First-principles data

MgZrRu4 (F-43m) was studied in LDA, where its cell volume per atom equals 15.4 Å³ per atom. Within HSE06, In₃AlAg₄Mg₂Sr₂ (#8) is found to have a cell volume per atom of 24.7 Å³ per atom. GaPt₂Zn₄Si (#187) was studied in HISS, where its cell volume per atom equals 15.3 Å³ per atom. Within PET-OMat-S (machine-learned potential), Pd₂YGe₂ (#139) (+0.5% uniaxial strain along [100]) is found to have a cell volume per atom of 18.6 Å³ per atom. Within HSE12s, In₂Ga₃AsBi₄ (#160) is found to have a cell volume per atom of 32.6 Å³ per atom. Within LDA, Rb2SrMgBi2 (P-4m2) is found to have a cell volume per atom of 38.5 Å³ per atom. Within r2SCAN, Ag₃CaSr₂ (#123) is found to have a cell volume per atom of 28.1 Å³ per atom. Within GFN1-xTB (tight binding), CdPb₆STe₆ (#160) (+0.75% biaxial strain in the (0001) plane) is found to have a cell volume per atom of 29.0 Å³ per atom.